Calculated properties

We ran DFT-PBE on TaSi2 (tantalum silicide) (Fddd) (remark: without LO-TO splitting) and found that its highest Γ-point phonon frequency is 417 cm-1.